Formula	Case	Method	EA [eV]
stannite-type CdCu₂SiTe₄	(110) surface, outermost layer Te, subsurface 2 Cu, from the bulk band edges	r2SCAN+rVV10	4.6